r²SCAN+rVV10 gives Hg4Se3S (Pmn21) a mean Bader effective charge QB of Hg of 0.48 e, a mean Bader effective charge QB of Se of -0.44 e and a mean Bader effective charge QB of S of -0.58 e.
r²SCAN+U gives BiNi2SnO6 (R3) a mean Bader effective charge QB of Bi of 2.19 e, a mean Bader effective charge QB of Ni of 1.32 e, a mean Bader effective charge QB of Sn of 2.52 e and a mean Bader effective charge QB of O of -1.23 e.
DFT-r2SCAN gives Zr6RhGe2 (P-62m) a mean Bader effective charge QB of Zr of 1.03 e, a mean Bader effective charge QB of Rh of -2.36 e and a mean Bader effective charge QB of Ge of -1.90 e.
r²SCAN+U predicts that Sr2YCoO6 (I4/mmm) has a mean Bader effective charge QB of Sr of 1.63 e, a mean Bader effective charge QB of Y of 2.15 e, a mean Bader effective charge QB of Co of 1.85 e and a mean Bader effective charge QB of O of -1.21 e.